Computed values

- γ-Mg2GeO4, +2% biaxial strain in the (001) plane, other dimensions held: LDA strain-induced change in total energy 9.586 meV per atom, average in-plane normal stress (+ tensile, − compressive) 7.634 GPa
- GePb2Si2C4Sn (space group P1), -1% uniaxial strain along [001]: r2SCAN strain-induced change in total energy 1.101 meV per atom, uniaxial stress σ (positive in tension) -2.182 GPa
- InAlPAs (space group P3m1), +4.5% shear strain between [1-100] and [0001]: PBEsol strain-induced change in total energy 4.153 meV per atom, shear stress 1.226 GPa
- ZnS (space group P3m1), +0.8% biaxial strain in the (0001) plane: PBEsol strain-induced change in total energy 1.203 meV per atom, average in-plane normal stress (+ tensile, − compressive) 1.242 GPa
- ordered PbSe0.5Te0.5 (space group Pmm2), +0.8% uniaxial strain along [010]: PBEsol strain-induced change in total energy 0.733 meV per atom, uniaxial stress σ (positive in tension) 0.931 GPa
- In2GaAlAs3P (space group Cm), -1% biaxial strain in the (001) plane: MACE-MPA-0+D3(BJ) (machine-learned potential) strain-induced change in total energy 1.433 meV per atom, average in-plane normal stress (+ tensile, − compressive) -0.924 GPa
- Hf3PbO8 (space group Immm), -1% biaxial strain in the (001) plane: SevenNet-0 (machine-learned potential) strain-induced change in total energy 3.696 meV per atom, average in-plane normal stress (+ tensile, − compressive) -4.605 GPa
- La4O4TeS (space group Cmmm), +1.6% biaxial strain in the (100) plane: r2SCAN strain-induced change in total energy 4.806 meV per atom, average in-plane normal stress (+ tensile, − compressive) 2.212 GPa
- chalcopyrite CdGeAs2 (space group I-42d), -3% uniaxial strain along [110]: AM05 strain-induced change in total energy 5.928 meV per atom, uniaxial stress σ (positive in tension) -2.420 GPa
- CsK4CuO2Se (space group P4/mmm), +1.5% uniaxial strain along [001]: MACE-MPA-0 (machine-learned potential) strain-induced change in total energy 0.987 meV per atom, uniaxial stress σ (positive in tension) 0.684 GPa
- tetragonal BaO2 (space group I4/mmm), -3% uniaxial strain along [100], other dimensions held: PET-MAD-S 1.6 (machine-learned potential) strain-induced change in total energy 6.765 meV per atom, uniaxial stress σ (positive in tension) -4.481 GPa
- Cd2Sn2AsSb3 (space group C2), -1.5% uniaxial strain along [100]: B3LYP+SOC strain-induced change in total energy 1.173 meV per atom, uniaxial stress σ (positive in tension) -0.716 GPa
- SrOs2O6 (space group P-31m), +1.5% biaxial strain in the (0001) plane: HSE06 strain-induced change in total energy 5.769 meV per atom, average in-plane normal stress (+ tensile, − compressive) 4.458 GPa
- L12 Ni3Ge (space group Pm-3m), -0.8% uniaxial strain along [111]: PET-OMat-S (machine-learned potential) strain-induced change in total energy 0.610 meV per atom, uniaxial stress σ (positive in tension) -2.187 GPa
- ScPdAg (space group Cmcm), +4.5% shear strain between [010] and [100]: PET-MAD-S 1.6 (machine-learned potential) strain-induced change in total energy 6.146 meV per atom, shear stress 2.462 GPa
- MgSe (space group R3m), +1% uniaxial strain along [1-100]: PBEsol+D3(BJ) strain-induced change in total energy 0.320 meV per atom, uniaxial stress σ (positive in tension) 0.395 GPa
- cuprite Cu2O, +3% biaxial strain in the (110) plane, other dimensions held: PBEsol+U strain-induced change in total energy 15.48 meV per atom, average in-plane normal stress (+ tensile, − compressive) 6.489 GPa
- CdAlAsSe (space group R3m), -1% biaxial strain in the (0001) plane: SCAN strain-induced change in total energy 2.003 meV per atom, average in-plane normal stress (+ tensile, − compressive) -1.182 GPa
- Rb2Ca2SbBi (space group P4mm), +1.5% uniaxial strain along [100]: SevenNet-0 (machine-learned potential) strain-induced change in total energy 0.513 meV per atom, uniaxial stress σ (positive in tension) 0.256 GPa
- wurtzite CdS, -2.25% uniaxial strain along [1-100], other dimensions held: OFR2 strain-induced change in total energy 4.368 meV per atom, uniaxial stress σ (positive in tension) -1.925 GPa
- wurtzite-derived Mg2PN3, +2% biaxial strain in the (100) plane: PBEsol strain-induced change in total energy 7.389 meV per atom, average in-plane normal stress (+ tensile, − compressive) 5.591 GPa
- Cd3HgS2Te2 (space group P3m1), -1% uniaxial strain along [0001]: AM05 strain-induced change in total energy 0.583 meV per atom, uniaxial stress σ (positive in tension) -0.595 GPa
- NbP2 (space group C2/m), -0.5% biaxial strain in the (001) plane: PBEsol strain-induced change in total energy 0.801 meV per atom, average in-plane normal stress (+ tensile, − compressive) -1.629 GPa
- AlInWO6 (space group P312), +2% biaxial strain in the (10-10) plane: r2SCAN strain-induced change in total energy 10.88 meV per atom, average in-plane normal stress (+ tensile, − compressive) 8.116 GPa
- scheelite ScVO4, +1% biaxial strain in the (110) plane: PET-OMAD-S (machine-learned potential) strain-induced change in total energy 0.931 meV per atom, average in-plane normal stress (+ tensile, − compressive) 1.451 GPa
- Sn2Ge2SSe3 (space group R3m), +1.5% uniaxial strain along [11-20]: r2SCAN+rVV10 strain-induced change in total energy 0.962 meV per atom, uniaxial stress σ (positive in tension) 0.868 GPa
- Be3Zn3S5Se (space group P3m1), +1% biaxial strain in the (0001) plane: PBEsol strain-induced change in total energy 1.781 meV per atom, average in-plane normal stress (+ tensile, − compressive) 1.641 GPa
- SrMg2As2 (space group P-3m1), +4.5% uniaxial strain along [0001]: PET-OMAD-S (machine-learned potential) strain-induced change in total energy 10.81 meV per atom, uniaxial stress σ (positive in tension) 3.178 GPa
- ordered ZnS0.25Se0.75 (space group P3m1), -1.5% biaxial strain in the (0001) plane: PBEsol strain-induced change in total energy 4.228 meV per atom, average in-plane normal stress (+ tensile, − compressive) -2.134 GPa
- In3Ga2P4Sb (space group Cm), +0.75% shear strain between [100] and [010]: PBEsol strain-induced change in total energy 0.119 meV per atom, shear stress 0.205 GPa
- primitive-mixed CuAu Cu2ZnSnS4, -3.6% biaxial strain in the (001) plane, other dimensions held: PET-OMAD-S (machine-learned potential) strain-induced change in total energy 28.45 meV per atom, average in-plane normal stress (+ tensile, − compressive) -7.116 GPa
- YBi3O4Se2 (space group Amm2), +0.5% biaxial strain in the (001) plane: PBEsol strain-induced change in total energy 0.585 meV per atom, average in-plane normal stress (+ tensile, − compressive) 1.040 GPa